DFT results

With DFT (PBEsol), we obtain for orthorhombic CaCuGa₂Si (Imm2, orthorhombic) a resistivity ρ at 300 K of 15.1 micro-ohm cm.
Calculations on tetragonal LuAgO (P4/nmm, tetragonal) with DFT (PBEsol) (remark: without LO-TO splitting) yield an ω_max(Γ) of 568 cm-1.
Calculations on orthorhombic Mg₄SnTe₅ (Immm, orthorhombic) with DFT (PBEsol) yield a formation energy per atom of -0.71 eV/atom.
Calculations on hexagonal BeCd₂STe₂ (P6₃mc, hexagonal) with SCAN (remark: doubtful: it includes the strain energy of another functional's geometry) yield a formation energy per atom of -0.54 eV/atom.
Calculations on trigonal SnC (tin carbide) (P3m1, trigonal) (biaxial ε∥ = +1.6%, (0001) plane) with MACE-MPA-0 (machine-learned potential) yield a total energy per atom referenced to zero strain of 6.051 meV/atom and a half-trace of the in-plane stress tensor (compression negative) of 3.534 GPa.
With r2SCAN meta-GGA, we obtain for orthorhombic TaW₃CN₃ (Pmm2, orthorhombic) (at the lattice parameters of VW₃CN₃) a density of states N(E) averaged over approximately EF ± 0.2 eV of 0.342 states/eV per atom.
Calculations on ScSbSe3 (P21/m) (-1% uniaxial strain along [100]) with DD-RSH-CAM yield a computed band gap of 1.19 eV.
With DFT (PBEsol), we obtain for cubic TiRu₇ (Fm3̄m, cubic) a G_VRH of 163.3 GPa, an E_VRH of 416.6 GPa, a c11 of 456.1 GPa, a c12 of 235.7 GPa, a c44 of 212.6 GPa and a Poisson's ratio (Hill) of 0.275.